Calculated properties

Task: estimate the PET-MAD-S 1.6 (machine-learned potential) result for TiW4 (I4/m).
Answer: ΔHf -0.11 eV atom⁻¹

Q: What does r2SCAN+SOC give for the (001) surface of ScPtGe (Pnma) (3.7 Å film)?
A: The work function is 3.21 eV.

Task: estimate the HSE03 result for monoclinic Al8N4As3P (#8).
Answer: calculated E_gap 0.00 eV

Q: What does r2SCAN give for a (010) film of ScAlO3 (about 8 Å thick (on the ordered crystal's own axes), with Y for the outermost Sc)?
A: The ionisation energy is 5.02 eV.